Simulation summary

At the DFT (PBEsol) level, Zn3CdTa2N6 (space group C2, No. 5) shows a formation energy from the elements of -0.40 eV atom⁻¹.